BaTiO3 in P4mm, cleavage on the (101) plane, tetragonal perovskite structure, cut between atomic planes 0.05 Å apart, with O outermost on both sides / DFT (r2SCAN) (remark: in r2SCAN the structure is unstable, or nearly so, even before it's strained) / rigid decohesion energy at an opening of 0.15 Å: 0.101 J m-2 / rigid decohesion energy at an opening of 0.3 Å: 0.347 J m-2 / rigid decohesion energy at an opening of 0.45 Å: 0.670 J m-2 / rigid decohesion energy at an opening of 0.6 Å: 1.024 J m-2 / rigid decohesion energy at an opening of 0.8 Å: 1.495 J m-2 / rigid decohesion energy at an opening of 1.05 Å: 2.031 J m-2